First-principles data

Ag2Au5In3(001) surface (space group C2/c, No. 15), film thickness 5.2 Å | HSE06 | calculated band gap 0.00 eV
HfO8W2 (space group P-3m1, No. 164), ultrathin sheet, 2-layer | HSE06+D3 | calculated band gap 5.29 eV